Q: What does PBEsol give for SiC: 4H-SiC with 2 N and 1 Si added, structure 80bd8b?
A: The E − E_initial is 0.49 eV.